DFT (r2SCAN) predicts that Ca8Al2Ge (Immm) has a shortest Ca–Ge distance of 3.00 angstrom, a shortest Ca–Al distance of 3.32 angstrom and a smallest calcium–calcium separation d$_{min}$ of 3.35 angstrom.